Sn8SSe6Te [Cmmm] was studied in DFT-r2SCAN, where its softest optical mode frequency at q = 0 (negative if unstable) equals -56.67 cm^-1.

Al3 Mg1 Zn2 [Cmmm, No. 65] (on the lattice of MgZn2Ga3) was studied in DFT-PBEsol, where its softest optical mode frequency at q = 0 (negative if unstable) equals 92.32 cm^-1.

Within DFT-r2SCAN, Cd2Mg2SeTe3 [R3m] is found to have a softest optical mode frequency at q = 0 (negative if unstable) of 25.46 cm^-1.

Ge1 O4 V1 [I-4, No. 82] (-3% uniaxial strain along [001]) was studied in PET-OMat-S (machine-learned potential), where its softest optical mode frequency at q = 0 (negative if unstable) equals 119.8 cm^-1.

Within DFT-PBEsol, La2 Mg1 O6 Si1 [I4/m, No. 87] (+1.2% biaxial strain in the (001) plane) is found to have a softest optical mode frequency at q = 0 (negative if unstable) of -70.25 cm^-1, a mean high-frequency relative permittivity of 4.750, an orientationally averaged refractive index in the long-wavelength limit of 2.179 and an extraordinary minus ordinary refractive index of 0.033.

Ag4 Au3 [Immm, No. 71] (+1.2% uniaxial strain along [010]) was studied in EAM (force field), where its softest optical mode frequency at q = 0 (negative if unstable) equals 33.32 cm^-1.

AuCN [R3m] was studied in r2SCAN+D3(BJ), where its softest optical mode frequency at q = 0 (negative if unstable) equals 237.2 cm^-1.

Within DFT-PBEsol, Ge1 Se1 Sn1 Te1 [P4mm, No. 99] (at 4.5 GPa) is found to have a softest optical mode frequency at q = 0 (negative if unstable) of 38.21 cm^-1.